crystal & symmetry & method & calculated smallest direct gap [eV] & calculated band gap including spin-orbit coupling [eV] \\
\hline
SrCaCrNbO6 & Pc & HSE06 hybrid DFT & 3.93 & 3.90 \\